borosilicate glass with four B for every 15 Si, containing one interstitial In atom (charge q = +1, average of all cells) was studied in r²SCAN (remark: not checked against measurements; the glass is a bond-switching model), where its barrier to diffuse 10 Å from its lowest-energy site equals 0.79 eV.
Within ωB97M-V without VV10//ωB97X-D3(BJ), gaseous P(vinyl) (name: vinylphosphorus) is found to have a μ of 0.48 D.
The reaction Hf* + F* + Hacac(g) → Hf(acac)* + HF(g) at a top Hf atom (originally bonded to already come out onto the surface, 6.3 Å from its site, and has 6 F) on fluorinated (-111) surface of monoclinic HfO2 with 18.3 F atoms per nm² (with surface reconstruction, 1.31 nm² surface cell) was studied in rev-vdW-DF2//r2SCAN+rVV10 (remark: not checked against measurements; the surface has many rebuilt forms, and lower ones may exist; the surface is metastable, as it has a lower form), where its reaction energy of the ligand's uptake equals -0.75 eV.
SiCl2(ads) on (Ni,Si)-terminated NiSi(111) (Si precoverage = 13.0 atoms/nm²) (surface cell area 1.16 nm²) was studied in optB88-vdW//rev-vdW-DF2 (remark: the same calculation in rev-vdW-DF2 missed its lab check on clean surfaces), where its energy of adsorption (negative = exothermic) equals -2.16 eV and its ΔΔE_ads vs. clean surface (positive = weaker binding) equals 0.23 eV.
Within HSE06 + Boltzmann transport with a constant relaxation time, Ga6PdLa (#123) (r²SCAN geometry) (remark: the same calculation in r2SCAN missed its lab check on Hall coefficients for a constant mean free path; so anisotropic that a polycrystal's value can lie far from the mean) is found to have an ordinary RH at 295 K (H ∥ a, low-field limit, negative if electron-like) of 3.77 ×10⁻¹⁰ m³/C, a weak-field ordinary Hall constant at 295 K for a c-axis field (positive if hole-like) of 2.30 ×10⁻¹⁰ m³/C and a 295 K ordinary Hall coeff. (low field, avg. over directions, − for electrons, + for holes) of 3.28 ×10⁻¹⁰ m³/C.
Within HSE06 on r2SCAN geometries, an O atom (bonded to 2 Ga and 1 Zn at 1.84 to 1.92 Å) in amorphous InGaZnO4 (defect-free, quenched sample 4) (remark: such values missed their lab check; a learned potential made the glass) is found to have a ¹⁷O quadrupolar coupling constant C_Q of 4.79 MHz.
Within DD-PBE0 on HSE06 geometries, N(O) in anatase (TiO2) (charge +2, spin 1/2, about Cs symmetry, nucleus: Ti with 5 O at 1.84 to 1.96 Å and 1 N at 2.08 Å, 2.08 Å from the atom with the most spin) (remark: this charge is never the stable one) is found to have an isotropic part of the ⁴⁷Ti hyperfine tensor of 2.39 MHz, a dipolar hyperfine constant T for ⁴⁷Ti (A∥ = a_iso + 2T) of 0.20 MHz, a ⁴⁷Ti quadrupolar coupling constant of 35.6 MHz and a Voronoi atomic spin population ρ of -0.006 electrons.
A Hf atom (bonded to 4 N) of gaseous tetrakis(dimethylamido)hafnium (Hf(NMe2)4) (single molecule in vacuum) was studied in HSE06 ΔSCF on r2SCAN+rVV10 geometries (remark: its lab check passed, but lacked some of these elements; less sure for a transition metal in a compound), where its Hf 4f7/2 BE shift from Hf with 4 bonded Cl neighbors in HfCl4 vapor equals -4.08 eV.
wurtzite Al0.67Sc0.33N with substitutional Ca (2.08% of cations) and substitutional O (2.08% of anions) (0 GPa, Al31Sc16CaN47O quasirandom supercell, single configuration, one polar domain) was studied in r2SCAN+rVV10 (remark: not checked against measurements), where its 33 component of the piezoelectric stress tensor e equals 2.70 C/m2, its 31 component of the piezoelectric stress tensor e equals -0.75 C/m2, its 15 component of the piezoelectric stress tensor e equals -0.25 C/m2 and its effective thin-film piezoelectric coefficient e31,f equals -2.61 C/m2.
one Co dopant at a first-layer Ta lattice site of the Ta(110) slab was studied in rev-vdW-DF2 (remark: a lower magnetic state may have been missed), where its h_Co above the clean-surface top atomic plane equals -0.32 angstrom, its Co displacement from the ideal lattice site equals 0.32 angstrom, its closest cobalt–tantalum contact distance equals 2.50 angstrom, its Bader charge on Co equals -0.80 e and its maximum displacement of the host atoms equals 0.09 angstrom.
Within B2GP-PLYP-D3(BJ)//ωB97X-D3(BJ), the gas-phase ion-pair dissociation e⁻ + RuHF2 → RuHF⁺ + F⁻ + e⁻ (remark: not checked against measurements) is found to have a 0 K thermochemical threshold energy of 10.37 eV.
Within B2GP-PLYP-D3(BJ)//ωB97X-D3(BJ), the gas-phase dissociative ionization e⁻ + Mo(NtBu)2Cl2 → Mo(NtBu)2Cl + Cl⁺ + 2 e⁻ (remark: not checked against measurements; spin-contaminated) is found to have a 0 K thermochemical threshold energy of 17.46 eV.